DFT results

r2SCAN+rVV10 gives MgCp2 adsorbed on Si(100)-(2×1), with one F on each dimer atom (coverage 0.85 per nm², intact) a deformation energy of the surface of 0.01 eV, a deformation energy of the adsorbate of 0.00 eV, an interaction energy of the deformed adsorbate and surface of -0.41 eV and a nonlocal dispersion term of the adsorption energy of -0.37 eV.
r2SCAN+rVV10 gives CF2 on GaAs(100) (2×2) with As dimers each bearing a single H (0.78 intact molecules per nm²) (remark: at best metastable, as a reacted form is lower in r2SCAN+rVV10; a bond of the surface opens) a deformation energy of the surface of 1.53 eV, a deformation energy of the adsorbate of 0.27 eV, an interaction energy of the deformed adsorbate and surface of -3.20 eV, a nonlocal dispersion term of the adsorption energy of -0.19 eV, a zero-point energy change on adsorption of 0.08 eV and a highest harmonic wavenumber of the adsorbate of 1000 cm-1.
r2SCAN+rVV10 gives hexafluorobutadiene adsorbed on bare MgO(100) (0.71 intact molecules per nm²) (remark: at best metastable, as a reacted form is lower in r2SCAN+rVV10) a deformation energy of the surface of 1.26 eV, a deformation energy of the adsorbate of 3.69 eV, an interaction energy of the deformed adsorbate and surface of -6.11 eV and a nonlocal dispersion term of the adsorption energy of -0.36 eV.
r2SCAN+rVV10 gives SiH2(NEt2)2 adsorbed on bare TiN(111), ending in Ti (0.68 intact molecules per nm²) (remark: the slab's magnetism is unchecked; the slab's magnetism is probably much exaggerated; at best metastable, as a reacted form is lower in r2SCAN+rVV10) a deformation energy of the surface of 0.08 eV, a deformation energy of the adsorbate of 2.02 eV, an interaction energy of the deformed adsorbate and surface of -5.60 eV and a nonlocal dispersion term of the adsorption energy of -0.87 eV.
r2SCAN+rVV10 predicts that Sn(NMe2)4 adsorbed on hydroxylated monoclinic HfO2(001), with 7.6 bridging OH per nm² (0.95 intact molecules per nm²) (remark: at best metastable, as a reacted form is lower in r2SCAN+rVV10) has a deformation energy of the surface of 1.09 eV, a deformation energy of the adsorbate of 1.25 eV, an interaction energy of the deformed adsorbate and surface of -4.46 eV and a nonlocal dispersion term of the adsorption energy of -1.09 eV.
r2SCAN+rVV10 gives Mo(CO)6 adsorbed on bare Si0.5Ge0.5(100), with buckled dimers (p(2×2)) (coverage 0.82 per nm², intact) (remark: one random arrangement of the alloy; at best metastable, as a reacted form is lower in r2SCAN+rVV10) a deformation energy of the surface of 0.01 eV, a deformation energy of the adsorbate of 0.01 eV, an interaction energy of the deformed adsorbate and surface of -0.53 eV and a nonlocal dispersion term of the adsorption energy of -0.39 eV.
r2SCAN+rVV10 predicts that ZnEt2 adsorbed on GaN(10-10), with one OH on each top Ga and one H on each top N (1.01 intact molecules per nm²) has a deformation energy of the surface of 0.38 eV, a deformation energy of the adsorbate of 0.26 eV, an interaction energy of the deformed adsorbate and surface of -1.65 eV and a nonlocal dispersion term of the adsorption energy of -0.45 eV.
r2SCAN+rVV10 predicts that Hf(NMe2)4 adsorbed on bare WC(0001), ending in W (1.14 intact molecules per nm²) (remark: at best metastable, as a reacted form is lower in r2SCAN+rVV10) has a deformation energy of the surface of 0.31 eV, a deformation energy of the adsorbate of 1.33 eV, an interaction energy of the deformed adsorbate and surface of -5.52 eV and a nonlocal dispersion term of the adsorption energy of -1.49 eV.
r2SCAN+rVV10 predicts that Pt(MeCp)Me3 adsorbed on bare rutile TiO2(110) (coverage 0.87 per nm², intact) has a deformation energy of the surface of 0.13 eV, a deformation energy of the adsorbate of 0.08 eV, an interaction energy of the deformed adsorbate and surface of -1.38 eV and a nonlocal dispersion term of the adsorption energy of -0.62 eV.
r2SCAN+rVV10 gives N2O/α-cristobalite SiO2(101) with 4.9 F nm⁻² (0.61 intact molecules per nm²) a deformation energy of the surface of 0.01 eV, a deformation energy of the adsorbate of 0.00 eV, an interaction energy of the deformed adsorbate and surface of -0.25 eV, a nonlocal dispersion term of the adsorption energy of -0.13 eV, a zero-point energy change on adsorption of 0.02 eV and a highest harmonic wavenumber of the adsorbate of 2343 cm-1.
r2SCAN+rVV10 gives Hf(NMe2)4 adsorbed on diamond(111), with one H on each top C atom (1.14 intact molecules per nm²) a deformation energy of the surface of 0.00 eV, a deformation energy of the adsorbate of 0.08 eV, an interaction energy of the deformed adsorbate and surface of -0.73 eV and a nonlocal dispersion term of the adsorption energy of -0.67 eV.
r2SCAN+rVV10 predicts that SiMe3Cl adsorbed on hydroxylated α-Al2O3(1-102), with 4.1 terminal OH and 4.1 bridging OH per nm² (0.82 intact molecules per nm²) (remark: at best metastable, as a reacted form is lower in r2SCAN+rVV10) has a deformation energy of the surface of 0.21 eV, a deformation energy of the adsorbate of 0.06 eV, an interaction energy of the deformed adsorbate and surface of -0.83 eV and a nonlocal dispersion term of the adsorption energy of -0.42 eV.
r2SCAN+rVV10 predicts that hydroxylated β-Ga2O3(010) (5.8 terminal + 5.8 bridging OH per nm²) with adsorbed H2O2 (0.73 intact molecules per nm²) has a deformation energy of the surface of 0.25 eV, a deformation energy of the adsorbate of 0.04 eV, an interaction energy of the deformed adsorbate and surface of -1.52 eV, a nonlocal dispersion term of the adsorption energy of -0.23 eV, a zero-point energy change on adsorption of 0.09 eV and a highest harmonic wavenumber of the adsorbate of 3382 cm-1.
r2SCAN+rVV10 predicts that Mo(CO)6 adsorbed on bare hexagonal La2O3(0001) (0.83 intact molecules per nm²) (remark: a bond of the surface opens) has a deformation energy of the surface of 5.81 eV, a deformation energy of the adsorbate of 3.22 eV, an interaction energy of the deformed adsorbate and surface of -10.15 eV and a nonlocal dispersion term of the adsorption energy of -0.63 eV.
r2SCAN+rVV10 predicts that AlEt3 adsorbed on a free monolayer of WS2 (coverage 0.72 per nm², intact) has a deformation energy of the surface of 0.00 eV, a deformation energy of the adsorbate of 0.06 eV, an interaction energy of the deformed adsorbate and surface of -0.80 eV and a nonlocal dispersion term of the adsorption energy of -0.52 eV.
r2SCAN+rVV10 gives HBr adsorbed on AlN(10-10) carrying a single OH on every top-layer Al and a single H on every top-layer N (1.08 intact molecules per nm²) (remark: the surface is metastable, as it has a lower form; at best metastable, as a reacted form is lower in r2SCAN+rVV10) a deformation energy of the surface of 0.03 eV, a deformation energy of the adsorbate of 0.00 eV, an interaction energy of the deformed adsorbate and surface of -0.30 eV, a nonlocal dispersion term of the adsorption energy of -0.14 eV, a zero-point energy change on adsorption of 0.04 eV and a highest harmonic wavenumber of the adsorbate of 2585 cm-1.
r2SCAN+rVV10 gives W(110) with adsorbed Mo(C6H6)2 and no other surface species or termination layer (0.88 intact molecules per nm²) (remark: partly dissociated, with a bond stretched by over 18%) a deformation energy of the surface of 0.47 eV.
r2SCAN+rVV10 predicts that hexafluorobutadiene adsorbed on 4H-SiC(0001), with one H on each top Si atom (coverage 1.02 per nm², intact) has a deformation energy of the surface of 0.00 eV, a deformation energy of the adsorbate of 0.06 eV, an interaction energy of the deformed adsorbate and surface of -0.41 eV and a nonlocal dispersion term of the adsorption energy of -0.31 eV.
r2SCAN+rVV10 predicts that Ti(NMe2)4 adsorbed on fluorinated bixbyite Y2O3(111), with 3.1 bridging F per nm² (0.52 intact molecules per nm²) has a deformation energy of the surface of 0.43 eV, a deformation energy of the adsorbate of 1.58 eV, an interaction energy of the deformed adsorbate and surface of -4.07 eV and a nonlocal dispersion term of the adsorption energy of -0.95 eV.
r2SCAN+rVV10 gives WOCl4 on bare CoSi2(111) terminated by a Si-Co-Si trilayer (0.91 intact molecules per nm²) (remark: partly dissociated, with a bond stretched by over 18%; at best metastable, as a reacted form is lower in r2SCAN+rVV10) a deformation energy of the surface of 0.52 eV, a deformation energy of the adsorbate of 4.18 eV, an interaction energy of the deformed adsorbate and surface of -6.97 eV, a nonlocal dispersion term of the adsorption energy of -0.70 eV, a zero-point energy change on adsorption of 0.00 eV and a highest harmonic wavenumber of the adsorbate of 697 cm-1.
r2SCAN+rVV10 predicts that SiHMe3 adsorbed on bare β-Si3N4(0001) (0.67 intact molecules per nm²) (remark: the surface is metastable, as it has a lower form; at best metastable, as a reacted form is lower in r2SCAN+rVV10) has a deformation energy of the surface of 0.20 eV, a deformation energy of the adsorbate of 0.27 eV, an interaction energy of the deformed adsorbate and surface of -1.96 eV and a nonlocal dispersion term of the adsorption energy of -0.34 eV.
r2SCAN+rVV10 gives Sn(NMe2)4 adsorbed on bare In0.5Ga0.5As(110) (0.51 intact molecules per nm²) (remark: partly dissociated, with a bond stretched by over 18%; the alloy is an ordered stand-in) a deformation energy of the surface of 1.20 eV, a deformation energy of the adsorbate of 2.36 eV, an interaction energy of the deformed adsorbate and surface of -5.85 eV and a nonlocal dispersion term of the adsorption energy of -0.86 eV.
r2SCAN+rVV10 predicts that C2H6 on hydroxylated w-ZnO(0001) with 5.6 bridge-bonded OH per nm² (0.92 intact molecules per nm²) (remark: the slab has an unscreened polarization field) has a deformation energy of the surface of 0.00 eV, a deformation energy of the adsorbate of 0.00 eV, an interaction energy of the deformed adsorbate and surface of -0.35 eV and a nonlocal dispersion term of the adsorption energy of -0.21 eV.
r2SCAN+rVV10 gives WF6 adsorbed on hydroxylated monoclinic ZrO2(-111), with 2.3 terminal OH, 2.3 bridging OH and 2.3 H2O per nm² (coverage 0.75 per nm², intact) (remark: partly dissociated, with a bond stretched by over 18%; a bond of the surface opens) a deformation energy of the surface of 3.46 eV, a deformation energy of the adsorbate of 5.97 eV, an interaction energy of the deformed adsorbate and surface of -12.21 eV and a nonlocal dispersion term of the adsorption energy of -0.59 eV.